r2SCAN run on CuGa (space group C2/m, No. 12) finished: shear modulus = 56.7 GPa, Young's modulus of elasticity = 146 GPa, Poisson's ratio (μ) = 0.29, crystal density = 7.96 g/cc, bulk modulus B = 114 GPa, universal anisotropy = 0.20
r²SCAN+U run on MnTiV4O12 (space group C2, No. 5) finished: shear modulus = 32.9 GPa, Young's modulus of elasticity = 81.6 GPa, Poisson's ratio (μ) = 0.24, crystal density = 3.33 g/cc, bulk modulus B = 48.4 GPa, universal anisotropy = 1.1
r2SCAN run on AgInZrS4 (space group Imma, No. 74) finished: shear modulus = 21.4 GPa, Young's modulus of elasticity = 58.5 GPa, Poisson's ratio (μ) = 0.36, crystal density = 4.62 g/cc, bulk modulus B = 71.7 GPa, universal anisotropy = 1.3
r2SCAN run on BaCaMg2Sn2 (space group P-3m1) finished: shear modulus = 28.3 GPa, Young's modulus of elasticity = 67.8 GPa, Poisson's ratio (μ) = 0.20, crystal density = 4.24 g/cc, bulk modulus B = 36.1 GPa, universal anisotropy = 0.41
r2SCAN run on La2NiCu3Si4 (space group P-4m2, No. 115) finished: shear modulus = 72.8 GPa, Young's modulus of elasticity = 181 GPa, Poisson's ratio (μ) = 0.24, crystal density = 6.31 g/cc, bulk modulus B = 118 GPa, universal anisotropy = 0.20
r2SCAN run on YRhZn4 (space group F-43m, No. 216) finished: shear modulus = 64.0 GPa, Young's modulus of elasticity = 163 GPa, Poisson's ratio (μ) = 0.27, crystal density = 8.13 g/cc, bulk modulus B = 120 GPa, universal anisotropy = 0.01
r2SCAN run on Rb3NaBe2H8 (space group P-3m1, No. 164) finished: shear modulus = 14.2 GPa, Young's modulus of elasticity = 34.8 GPa, Poisson's ratio (μ) = 0.22, crystal density = 2.39 g/cc, bulk modulus B = 21.0 GPa, universal anisotropy = 0.36
r2SCAN run on SrMgGa4 (space group P6/mmm, No. 191) finished: shear modulus = 16.3 GPa, Young's modulus of elasticity = 44.0 GPa, Poisson's ratio (μ) = 0.35, crystal density = 5.12 g/cc, bulk modulus B = 49.4 GPa, universal anisotropy = 6.0